{"compound": "CrB-type VB", "method": "r2SCAN", "degree of current spin polarization (negative when minority-spin dominated) [%]": 0.00, "lowest intraband plasma frequency over all polarization directions [eV]": 3.50, "ωp (maximum over directions) [eV]": 4.43, "ρ × λ [10⁻¹⁶ Ω m²]": 13.5, "ρλ along the best axis [10⁻¹⁶ Ω m²]": 11.9, "(ρλ)_max (worst axis) [10⁻¹⁶ Ω m²]": 17.9}